GaN, Li_Ga–v_N center, charge 0, spin 1/2, about Cs symmetry, nucleus: Ga with 4 N at 1.93 to 1.98 Å, 3.09 Å from the atom with the most spin, mean of 2 alike / PBEsol on HSE06 geometries (remark: this charge is never the stable one) / quadrupole coupling eQVzz/h of ⁶⁹Ga 10.5 MHz / net spin on the atom (in its Voronoi cell) 0.006 electrons